First-principles data

* c-elemental silicon, Bi–Si defect pair (Bi_Si–Si_i), defect charge 0, Cs point symmetry: HSE06 at r²SCAN's lattice (remark: further local modes may be missing) d_min(Si–Si) at the defect (cell of 64 lattice sites, single k-point) 2.269 Å